With r2SCAN+D3(BJ), we obtain for BiSb3S3Te3 (Pm) a volume per atom of 30.0 A^3/atom.
With PBEsol, we obtain for the Ti4NbGa3(1 0 1) surface (I4/mcm) (11.2 Å thin film) a workfunction of 3.94 eV.
Calculations on the ordered Ba0.5Ca0.5CuSi(11-20) surface (P-3m1) (4.1 Å thin film) with PBEsol yield a γ_surf of 1.03 J/m2.
With PET-OMat-S (machine-learned potential), we obtain for neutral Te on the Se site (site 4 of 4) in ordered Mg0.4Zn0.6Se0.8Te0.2 (R3m) (40-atom supercell, referenced to the pure elements) a defect formation enthalpy ΔHf of 0.93 eV.
Calculations on Mg2Pd3Pb (C2/m) with r2SCAN yield a lattice parameter a of 7.945 Å, a lattice parameter b of 4.569 Å, a length of lattice vector c of 5.641 Å, a density of 9.328 g/cm^3, a nearest-neighbor distance averaged over all atoms of 2.731 Å and a Pb–neighbour distance averaged over the 8 closest atoms of 2.837 Å.
Calculations on a sheet of Hf4SnS10 (C2/m) (number of layers: 2) with r2SCAN+D3(BJ) yield an energy of cleavage of 0.33 J/m2.
With r2SCAN+D3(BJ), we obtain for a neutral missing Ca atom in CaMo2O4 (Cmcm) (42-atom supercell, referenced to the pure elements) a defect formation enthalpy ΔHf of 3.22 eV.
With PBEsol, we obtain for a (001) film of EuCrO3 (thickness of about 8 Å, with substitution of the outermost O by S) a magnetization M of 1.80 μB/atom.
With r2SCAN, we obtain for a Ge dopant on an Al site in Ag7Al (P4/mmm) (1 of 4 replaced) a density of states within about 0.4 eV of the Fermi energy of 0.280 states/eV per atom.
With PBEsol+DMFT, we obtain for Hf2VC3 (P-3m1) a calculated band-gap energy of 0.00 eV.
Calculations on an Au dopant on a Te site in α-tellurium dioxide (1 of 8 replaced) with revTPSS (remark: doubtful: it includes the strain energy of another functional's geometry) yield a substitution energy E_sub of 4.30 eV.
Calculations on BeZnCuGaSe4 (I-4) with HSE06 yield a directionally averaged hole effective mass (harmonic mean) of 0.359 m_e and a ΔH_mix relative to Be2CuGaSe4 (I-42m) and Zn2CuGaSe4 (I-42m) of -3.168 meV atom⁻¹.